Calculated properties

Q: What does RPBE against the same structure relaxed again give for orthorhombic YNiSi [Pnma, no. 62] (compare: structure)?
A: The ΔE (RPBE) relative to the lower-lying structure in the trial report is 2 meV per atom.